Calculated properties

[r2SCAN] non-crystalline In-Ga oxide of metal composition In:Ga = 1:2, O atom (neighbours Ga at 1.80 Å (which has 4 O), Ga at 1.82 Å (3 O); 2.83 Å from the defect) at an O vacancy (charge +1; the missing O was bonded to 2 In and 2 Ga; nearest metals Ga at 1.7 Å, In at 2.0 Å, In at 2.4 Å, Ga at 2.5 Å and Ga at 3.4 Å) (remark: not checked against measurements; a learned potential made the glass; this form is never the stable one in HSE06): ¹⁷O a_iso = -19.7 MHz, principal ¹⁷O HFCC (smallest in magnitude) = -4.7 MHz, principal ¹⁷O hyperfine coupling constant of intermediate magnitude = -5.1 MHz, ¹⁷O hyperfine principal value (largest in magnitude) = -49.5 MHz
[ωB97M-V/SMD//B3LYP-D4] aqueous Si–O hydrolysis (cluster: Si(OSiH3)2Cl-OSiH3, model for: SiO2, reagent: H2O, assisting species: H3PO4), 3 extra explicit H2O, [etchant] = 1 M, associative pathway (remark: this method missed its lab check; a structure keeps a stray imaginary mode): electronic energy of intermediate 1 (adduct) referenced to the infinitely separated reactants = -30.0 kJ/mol
[r2SCAN+rVV10] single Ag atom on freestanding pristine monolayer 1T-HfS2 (remark: this method missed its lab check; may not be converged): energy at the penetration transition state, referenced to the free atom = 1.93 eV, saddle-point energy for Ag permeation through the sheet, relative to bulk Ag = 5.09 eV
[HSE06] zirconia (ZrO2) (space group Pca2_1), phosphorus incorporated on the oxygen sublattice, Wyckoff 4a site, coordinated by 3 Zr and 1 O, mean neighbour distance 2.23 Å (remark: an unsure finite-size correction; the host's gap may be too narrow; not checked against measurements): (5+/3+) CTL above the VBM = 2.63 eV, (5+/3+) CTL below the CBM = 2.90 eV
[LC-ωPBE-D3(BJ)/SMD//B3LYP-D4] transformation of Zr(OH)3(OZrF(OH)2) into ZrF(OH)3 and Zr(OH)4 by reaction with H2O under aqueous conditions, in pure water, 1 M undissociated molecules, continuum solvation only (remark: checked against only a few measurements): reaction Gibbs energy Δ_rG at 25 °C = 5.6 kJ/mol
[RPBE//r2SCAN+rVV10] (01-12) surface of α-AlF3 at its pentacoordinate site, reaction Al* + 3 F* + Zn(C2H5)2(g) → Al vacancy + AlF2(C2H5)(g) + ZnF(C2H5)(g) at a top Al atom (originally bonded to 5 F), surface unit cell of 1.92 nm² (remark: r2SCAN+rVV10 missed its lab check on which materials etch): ΔE_rxn per atom removed (overall reaction) = 3.70 eV
[CCSD(T)//ωB97X-D3(BJ)] splitting of a free RhClBr molecule into neutral RhBr and Cl fragments (remark: not checked against measurements): ΔE_diss(0 K) = 3.08 eV
[r2SCAN] low-density a-InGaZnO4 (ρ = 5.53 g/cm³), Ga atom (with a share of the trapped electrons; neighbours O at 1.87, 1.88 and 1.92 Å; nearest metal Ga at 2.40 Å; 4.55 Å from the defect) at an O vacancy holding one H (charge -1; as H on metal; the missing O was bonded to 1 In and 2 Ga; nearest metals Ga at 1.6 Å, In at 2.1 Å, Ga at 2.5 Å, Zn at 3.4 Å and In at 3.5 Å) (remark: such values missed their lab check; a learned potential made the glass; metals trap two of the electrons, and in HSE06 such forms are almost never as stable as charge +1; includes a lasting rearrangement of the glass): C_Q(⁷¹Ga) = -23.4 MHz, asymmetry parameter of the nuclear quadrupole interaction = 0.61
[HISS] interstitial oxygen in amorphous indium gallium zinc oxide (In:Ga:Zn = 4:2:3), at a site where it rests at charge 0 as a peroxide ion, with O bonded to Ga at 1.96 Å, Zn at 2.07 Å, and O bonded to Zn at 2.19 Å, In at 2.29 Å, In at 2.37 Å (remark: a learned potential made the glass; not checked against measurements, and a related check on crystals missed; a single hole may be bound too weakly; one site in one model): correlation energy U = -1.70 eV
[r2SCAN-D4/SMD//B3LYP-D4] Ge-Si bond breaking by HF(aq) in SiGe modeled as a GeH2(OH)-SiH3 cluster, extra explicit H2O: 3, etchant: 1 mol/L, pathway: direct, no adduct (remark: this method missed its lab check; ωB97M-V's barriers for Ge and SiGe are far above those from measured etch rates): ΔG‡ at 25 °C (maximum rise in G from the reactants or any prior minimum) = 141.4 kJ/mol, log10 of the Eyring rate constant per bond (s⁻¹) at 25 °C and 1 M etchant = -12.0
[HSE06 on r2SCAN geometries] amorphous Ga-Zn oxide (Ga:Zn = 1:1), O atom (bonded to 2 Ga and 2 Zn; 2.74 Å from the defect) at interstitial H (charge -1; as H on metal; nearest metals Zn at 1.7 Å, Zn at 1.8 Å, Ga at 2.5 Å, Zn at 3.1 Å and Ga at 3.3 Å) (remark: such values missed their lab check; a learned potential made the glass; usually not the lowest form at this charge; the sign means little, as η is near 1): C_Q (e²qQ/h) of ¹⁷O = 3.80 MHz
[r2SCAN on r2SCAN+rVV10 geometries] bare Ir(111) slab, surface Ir atom (bonded to 9 Ir, and to Si of the adsorbate; 0.1 Å above the adsorbate-free surface's top heavy atom) beside reacted trisilylamine (split into H3NSi3 (on Ir) and 6 × H (on Ir)), at a coverage of 0.98/nm² (remark: other products may be lower): net Bader charge of the iridium atom in the ground state = -0.50 e, Bader charge on Ir in the core-hole state, including the charge of the hole = -0.61 e
[RPBE//r2SCAN+rVV10] mono-F-terminated Si(111), one F per top-layer Si, etch step ClF(g) → Cl (on the site's own Si) + F (on the site's own Si), with the surface's Si-Si (the named bond) and Si-F parted (the first reaction of ClF near the Si-Si back bond of (*Si)3SiF), surface unit cell of 1.15 nm² (remark: r2SCAN+rVV10 missed its lab check on barriers; another bond may react more easily): activation barrier relative to the adsorbed state = 0.54 eV, transition state energy with respect to the separated reactants = 0.82 eV, transition-state energy relative to the final state, E_TS − E_FS = 3.53 eV, maximum energy climb along the reaction path, from any state to a later one = 0.82 eV
[HSE06] cubic diamond (carbon), substitutional oxygen dopant (remark: a charge may not be stable; the host's gap may be too narrow): (1−/2−) CTL above the VBM = 5.14 eV, (1−/2−) CTL below the CBM = 0.16 eV
[rev-vdW-DF2] SiH3N(CH3)2/δ-Ni2Si(100) (Ni-terminated, axes b < a < c) (remark: some starts fell apart, so it may be short-lived): minimum bond length from adsorbed-species nitrogen to surface nickel = 2.08 Å, minimum bond length from adsorbed-species silicon to surface nickel = 2.21 Å, shortest bond between an Si atom of the adsorbate and an Si atom of the surface = 2.91 Å, minimum bond length from adsorbed-species hydrogen to surface nickel = 1.55 Å, d(C–N) in the adsorbate = 1.49 Å, d(N–Si) in the adsorbate = 1.86 Å
[PW6B95-D3(BJ)//ωB97X-D3(BJ)] pre-reactive complex for the oxidative addition reaction RhCl(PF3) + CH3CH2I → Rh(C2H5)ClI(PF3) in the gas phase, S = 1 (remark: not checked against measurements): ΔH(298 K) relative to separated reactants = -76.5 kJ/mol